DFT results

crystal  case  theory  remark  mean Bader charge on the bonded Ge neighbors before the kick [e]
initially bare Ge(100), with buckled dimers (p(2×2)), then modified (added HCl: 3.1 per nm²)  recoil ejection of Cl from the surface, kick along the outward normal to the Cl atom, which has 1 Cl-Ge bond to the surface and is outermost, 1.28 nm² cell at 0 K  r²SCAN  Bader's method divides the host's own bonds unreliably  0.45